When the ALD surface step MoOCl₃* + Al* → MoOCl₂* + AlCl* on Mo(110) with 14.3 nm⁻² of preadsorbed Al (slab area 1.12 × 10⁻¹⁴ cm² per cell) is calculated with rev-vdW-DF2, the r(Mo···Cl) of the scissile bond in the transition structure is 3.40 Å, the TS Cl···Al distance (bond formation) is 2.94 Å, the TS imaginary mode frequency with a frozen slab (absolute value) is 72 1/cm, the Bader charge on the adsorbate in the transition state (net) is -3.08 e and the ΔZPE‡ (forward) is -0.04 eV.